Simulation summary

theta-Al₂O₃ [#12], V_{O}-V_{Al} associate, charge -2, spin 1/2, on the Al site with 4 O at a mean 1.77 Å and the O site with 3 Al at a mean 1.83 Å, about Cs symmetry, nucleus: Al with 6 O at 1.81 to 2.08 Å, part of the defect, 7.49 Å from the atom with the most spin by HSE06 hybrid DFT (remark: the isotropic part lacks core polarization) => principal ²⁷Al hyperfine value (smallest in size) 0.30 MHz, principal ²⁷Al hyperfine value (middle in size) 0.32 MHz, principal ²⁷Al hyperfine value (largest in size) 0.47 MHz
wurtzite AlN [P63mc], C on Al's site, charge -2, spin 1/2, about Cs symmetry, nucleus: Al with 4 N at 1.89 to 1.98 Å and 1 C at 2.13 Å, 2.13 Å from the atom with the most spin, mean of 2 alike by HSE06 hybrid DFT (remark: this charge is never the stable one; the isotropic part lacks core polarization) => principal ²⁷Al hyperfine value (smallest in size) -7.26 MHz, principal ²⁷Al hyperfine value (middle in size) -13.6 MHz, principal ²⁷Al hyperfine value (largest in size) -14.3 MHz